Simulation summary

Within rev-vdW-DF2, Ga2Se5 (C2/m) is found to have a vacuum level difference across the freestanding monolayer of 0.00 eV.